| Compound | Space group | Theory | Remark | net magnetization [μ_B/atom] |
|---|---|---|---|---|
| Sr3Mg3Sb4 | I-43d | DFT (r2SCAN) | - | 0.00 |
| alpha-LiFeO2-type LiInO2 | - | r2SCAN+rVV10 | - | 0.00 |
| CsLi2Ba2MgF9 | P63/mmc | DFT (r2SCAN) | - | 0.00 |
| Li3CaMg2N3 | R3m | DFT (r2SCAN) | - | 0.00 |
| CsAl2I5Cl2 | Fdd2 | DFT (PBE) | - | 0.00 |
| KYTiS4 | Pmma | r2SCAN+rVV10 | - | 0.00 |
| CaICl | P-3m1 | r2SCAN+rVV10 | - | 0.00 |
| Cs3V2Br9 | P63/mmc | r2SCAN+U | the magnetic order is undecided | 0.29 |
| TiV2Mo | Fm-3m | DFT (PBE) | - | 0.00 |
| Ca2Hf7O16 | R-3 | DFT (r2SCAN) | - | 0.00 |
| Ra3CoO4 | C2/c | r2SCAN+U | the magnetic order is undecided | 0.38 |
| KCuTe | P4/nmm | DFT (r2SCAN) | - | 0.00 |
| TlCdF3 | Pm-3m | HSEsol | - | 0.00 |
| Fe2S | Pnma | r2SCAN+rVV10 | - | 2.00 |
| YbGa2 | P63/mmc | DFT (r2SCAN) | - | 0.00 |
| ordered Ta0.5Nb0.5N | P-6m2 | DFT (r2SCAN) | - | 0.00 |
| Sr2FeOsO6 | P4/mmm | r2SCAN+U | - | 0.00 |
| CuBe8C4 | R3m | r2SCAN+rVV10 | - | 0.00 |
| Ba2Cd2Bi2Te | R-3m | DFT (PBE) | - | 0.00 |
| HoThAsSe | R3m | DFT (r2SCAN) | 4f moments left out | 0.00 |
| Li7NH4 | I4/mmm | DFT (r2SCAN) | - | 0.00 |
| Rb2SnBr5Cl | I4mm | r2SCAN+rVV10 | - | 0.00 |
| GdBrF | R3m | r2SCAN+rVV10 | the magnetic order is undecided | 0.00 |
| Li2CeP2 | P-3m1 | DFT (r2SCAN) | - | 0.00 |
| Na2MgSi | P63/mmc | DFT (r2SCAN) | - | 0.00 |
| EuSiSe3 | P21 | r2SCAN+rVV10 | - | 1.40 |
| Li2NiCl4 | Cmmm | r2SCAN+U | - | 0.00 |
| ZnSi3C2N2 | P-4m2 | r2SCAN+rVV10 | - | 0.00 |
| BaCaSb | Pnma | r2SCAN+rVV10 | - | 0.33 |
| YReOs | P3m1 | DFT (r2SCAN) | - | 0.00 |
| EuCuSn | P63/mmc | r2SCAN+rVV10 | - | 0.00 |
| SrThF6 | C2/m | DFT (r2SCAN) | - | 0.00 |